DFT results

| compound | symmetry | case | functional | remark | result |
|---|---|---|---|---|---|
| macedonite (PTO) | - | C_i defect | DD-RSH-CAM | - | nearest-neighbour distance d_NN of C (neighbour: O), charge +4 1.25 Å; nearest-neighbour distance d_NN of C (neighbour: O), charge +3 1.25 Å; nearest-neighbour distance d_NN of C (neighbour: O), charge -1 1.33 Å; nearest-neighbour distance d_NN of C (neighbour: O), charge -2 1.40 Å |
| m-ZrO2 (011) slab in vacuum (P21/c, 8 cation layers) | - | F substituted for O at 2 F per O, 1 O replaced per 38 Å² on each face | r2SCAN+rVV10 | not checked against measurements | interlayer spacing between cation layers 1 and 2 (numbered from the surface, averaged over both faces) 1.438 Å; interlayer spacing between cation layers 2 and 3 (numbered from the surface, averaged over both faces) 2.205 Å; interlayer spacing between cation layers 3 and 4 (numbered from the surface, averaged over both faces) 1.535 Å; interlayer spacing between cation layers 4 and 5 (numbered from the surface, averaged over both faces) 2.163 Å |
| the gas-phase reaction NbF5(NMe3) → NbF5 + NMe3 | - | - | CCSD(T)//PBE0-D3(BJ) | not checked against measurements | reaction enthalpy for bond cleavage at 298 K 139.1 kJ mol⁻¹ |
| splitting of the silicon model compound SiH2(OH)-SiH3 at the Si-Si bond by the HF2⁻ anion in water | - | 3 additional explicit water molecules, 1 M etchant, associative pathway, not the lowest path found | DLPNO-CCSD(T)/CBS//B3LYP-D4 plus ωB97M-V/SMD solvation | this method missed its lab check | activation free energy at 25 °C (largest rise from the reactants or any earlier minimum) 73.1 kJ mol⁻¹ |
| an adlayer of CH on Si-terminated MnP-type RhSi(011) (axes b < a < c) | - | 1.58 nm² cell | rev-vdW-DF2 | not checked against measurements; the surface itself rearranges | adsorbate formation energy averaged over the layer, 2.5 nm⁻², with chemical potentials set by CH4(g) and H2(g) 1.90 eV; adsorbate formation energy averaged over the layer, 5.1 nm⁻², with chemical potentials set by CH4(g) and H2(g) 1.87 eV; adsorbate formation energy averaged over the layer, 7.6 nm⁻², with chemical potentials set by CH4(g) and H2(g) 1.87 eV; adsorbate formation energy averaged over the layer, 10.1 nm⁻², with chemical potentials set by CH4(g) and H2(g) 1.95 eV; adsorbate formation energy averaged over the layer, 10.7 nm⁻², with chemical potentials set by CH4(g) and H2(g) 1.98 eV; adsorbate formation energy averaged over the layer, 11.4 nm⁻², with chemical potentials set by CH4(g) and H2(g) 2.03 eV |
| freestanding (111)-oriented Hf0.5Zr0.5O2 thin film 8 cation layers thick, cut from the ferroelectric orthorhombic Pca2_1 phase | - | polar axis c, Hf and Zr in alternate planes, in-plane lattice relaxed, with areas as cut, bare | PBEsol on r2SCAN+rVV10 geometries | not checked against measurements; includes the effect of the field from its faces' net charge | slab energy in excess of the bulk crystal divided by the total area of both surfaces 1.422 J/m2; E − E(bulk monoclinic P21/c) 306.9 meV per cation |
| adsorbed MoOCl2 on Si-terminated tetragonal MoSi2(112) | - | - | rev-vdW-DF2 | some starts fell apart, so it may be short-lived | change in zero-point energy upon adsorption 0.04 eV; net Bader charge of the adsorbate -1.69 e; work function change upon adsorption at one adsorbate per 1.24 nm² 0.48 eV; highest harmonic wavenumber of the adsorbate 662 cm-1 |
| non-crystalline Ta2O5 confined between the (001) faces of two TiN electrodes | - | O atom (bonded to 1 Ta at 1.85 Å and 1 Ti at 1.93 Å with an angle of 107°; 2.0 Å into the amorphous Ta2O5 from the electrode's outer plane) in a stack | DFT (r2SCAN) | one small model of the interface | ground-state Bader charge of O -1.12 e; on-site electron population difference, core-hole state minus ground state, in bands within ~1 eV of E_F -0.01 |
| cubic BAs | F-43m | P on As's site, neutral, 1e20 defects/cm³ | PBEsol (partly with r2SCAN force constants) + T-matrix and Boltzmann transport | the same calculation in r2SCAN missed its lab check | reduction in lattice thermal conductivity at 300 K 80 %; increase in thermal resistivity at 300 K 3.1 m K/kW |
| gaseous TiCl(NMe2)2 | - | name: chlorobis(dimethylamido)titanium | ωB97M-V//ωB97X-D3(BJ) | a ground state's spin is unsure | weight of Ti-centered 3d orbitals in the relaxed anion's excess-electron orbital 91 %; √⟨r²⟩ of the excess-electron orbital at the anion's equilibrium structure 1.2 Å |
| AlMe2Cl adsorbed on 4H-SiC(0001), with one OH on each top Si atom | - | molecular adsorption, coverage 1.02 nm⁻² | r2SCAN+rVV10 | an idealized termination | energy cost of deforming the surface to its adsorbed geometry 0.47 eV; deformation energy of the adsorbate 0.56 eV; adsorbate-surface interaction energy E_int at the adsorbed geometry -2.06 eV; nonlocal dispersion component of E_ads -0.37 eV |
| gadolinium-doped HfO2 in the polar Pca2_1 phase, Gd on 6.25% of cation sites with compensating V_O on 1.56% of O sites | - | (001) growth plane, 0% biaxial strain, disorder represented by a single quasi-random Hf30Gd2O63 supercell | r2SCAN+rVV10 | - | theoretical density 10.324 g/cm^3; effective infrared-active mode frequency 303 cm-1 |
| gaseous MoOCl(NMe2) | - | name: chloro(dimethylamido)oxomolybdenum | ωB97M-V//ωB97X-D3(BJ) | not checked against measurements | anion VDE 1.59 eV |
| Al(iPr-amd)Cl adsorbed on Al-terminated θ-CuAl2(001) | - | iPr-amd: N,N'-diisopropylacetamidinate | rev-vdW-DF2 | - | work function change upon adsorption at one adsorbate per 1.83 nm² -0.12 eV; highest harmonic wavenumber of the adsorbate 3054 cm-1 |
| gas-phase dissociation AlCl2(NHMe) → AlCl(NHMe) + Cl | - | - | r2SCAN-D4//ωB97X-D3(BJ) | not checked against measurements | bond dissociation energy D_0 5.00 eV |
| gallium(III) arsenide (GaAs) | - | Se_As defect, charge state +1 | DFT-PBEsol | - | Se-Ga bond length (4 nearest Ga atoms) 2.56 Å; Se–Ga stretching force constant for the 4 nearest Ga neighbors 3.0 eV/Å² |
| gas-phase reaction Ir(CH2CHCHCH2)Cp → Ir(CH2CHCHCH2) + Cp | - | - | ωB97M(2)//PBE0-D3(BJ) | not checked against measurements | 298 K enthalpy of reaction 564.5 kJ mol⁻¹ |
| Si(100)-(2×1):H with one H per dimer Si | - | ordered monolayer of the alkyne C12H5F17 (Si-H* + R-C≡CH → Si-CH=CHR*, R = 1H,1H,2H,2H-perfluorodecyl), 3.38 molecules/nm², 2 per cell | rev-vdW-DF2 | this kind of calculation missed its lab check; such tilts were far too large | average inclination of the tails to the substrate normal 35.5 ° |
| gaseous AsH2(CF3) | - | name: (trifluoromethyl)arsine | PBE0-D3(BJ)//ωB97X-D3(BJ) | not checked against measurements; the ion is at best metastable | adiabatic electron affinity -0.23 eV; anion VDE 1.33 eV |
| gas-phase dissociation LaCl2(NEtMe)⁺ → LaCl(NEtMe)⁺ + Cl | - | - | ωB97M-V//ωB97X-D3(BJ) | not checked against measurements | dissociation energy at 0 K 2.99 eV |
| Y2AlGe3 | Pnma | r2SCAN-optimized geometry with lattice parameters b < a < c | r2SCAN with spin–orbit coupling | - | Sharvin conductance per unit area through the (111) plane 0.266 ×10¹⁵ S/m² |
| adsorbed SiH2 on Si-terminated tetragonal WSi2(112) | - | - | optB88-vdW//rev-vdW-DF2 | the same calculation in rev-vdW-DF2 missed its lab check | formation energy w.r.t. SiH4(g) + H2(g) -0.60 eV |
| β-Si3N4(0001) (NH2: 6.0 nm⁻², NH: 6.0 nm⁻²) | - | band of the N-C stretch of CH3 bonded to N (the 3rd highest in wavenumber of 3 such; 2 modes per cell) at the reacting site after the step N-H* + Hf(NEtMe)4 → N-Hf(NEtMe)3* + HNEtMe, cell covering 1.5 square nanometres | DFT-PBEsol | not checked against measurements; the product may have lower forms; rough, from few k-points | infrared intensity per cell, sum of the two in-plane polarizations 270 km/mol |
| vacuum-separated HfO2 (110) slab containing 4 cation planes and constructed from the nonpolar orthorhombic structure (space group Pbcn) | - | H2O adsorbed on both surfaces at 3 per 39 Å² each, indexed to lattice parameters 4.9, 5.7 and 5.2 Å | r2SCAN+rVV10 | not checked against measurements; some molecules are loosely bound and turn easily; sensitive to the arrangement of H; the k-mesh can miss a band edge | electron affinity from the bulk CBM, averaged over both surfaces 2.06 eV |
| pristine TiN(100) | - | reaction [CH3S]* + Ru(tmm)(CO)3 → [CH3S]Ru(tmm)(CO)2* + CO (Ru(tmm)(CO)3 = tricarbonyl(trimethylenemethane)ruthenium) at a full inhibitor layer of methanethiol (bound by MeSH → CH3S* + ½ H2; 6.2 per nm²), cell footprint 1.78 nm² | optB88-vdW//r2SCAN+rVV10 | not checked against measurements; an unconfirmed saddle | apparent activation energy relative to the separated reactants 1.27 eV; transition-state energy relative to the adsorbed state 1.84 eV |
| non-crystalline In-Ga oxide of metal composition In:Ga = 1:2 | - | Ga atom (bonded to 5 O; 2.49 Å from the defect) at interstitial H (charge +1; as a hydroxyl; nearest metals Ga at 2.5 Å, Ga at 2.6 Å, In at 2.7 Å, Ga at 2.7 Å and In at 2.9 Å) | LAK on r2SCAN geometries | such values missed their lab check; a learned potential made the glass; includes a lasting rearrangement of the glass | ⁷¹Ga quadrupolar coupling constant C_Q 18.6 MHz |
| vanadium(III) bromide (VBr3) | R-3 | - | RPBE//rev-vdW-DF2 | not checked against measurements; open d shells are described poorly without a U | heat of formation (from solid V and Br₂ gas) -0.87 eV/atom |
| antiperovskite Sc3InN | Pm-3m | r2SCAN-optimized geometry | LAK + Boltzmann transport with a constant relaxation time | the same calculation in r2SCAN missed its lab check on Hall coefficients for a constant mean free path | low-field ordinary Hall constant at 295 K (positive if hole-like) -4.30 ×10⁻¹⁰ m³/C |
| dissociative ionization of gaseous HfFCl3 into HfFCl2 + Cl⁺ + 2 e⁻ by electron impact | - | - | CCSD(T)//ωB97X-D3(BJ) | not checked against measurements | minimum energy thermochemically required for the reaction at 0 K 18.12 eV |
| gaseous PMe2Cl | - | - | PBE0-D3(BJ) | - | distance from the central P to the ligand C atom 1.831 Å; distance from the central P to the ligand Cl atom 2.078 Å; intrinsic atomic orbital partial charge on the central phosphorus 0.64 e; Bader partial charge on the P centre 1.58 e |
| hcp Zn | P63/mmc | r2SCAN structure | hybrid DFT (HSE06) | - | Sharvin conductance per unit area through the (0001) plane 0.847 ×10¹⁵ S/m²; Sharvin conductance per unit area through the (10-10) plane 0.704 ×10¹⁵ S/m²; Sharvin conductance per unit area through the (11-20) plane 0.751 ×10¹⁵ S/m²; Sharvin conductance per unit area through the (10-11) plane 0.763 ×10¹⁵ S/m² |
| gas-phase silylation reaction Al(CH3)3 + SiHCl3 → Al(SiCl3)(CH3)2 + CH4 | - | - | CCSD(T)//ωB97X-D3(BJ) | not checked against measurements | H(products) − H(reactants) at 298 K -14.2 kJ mol⁻¹ |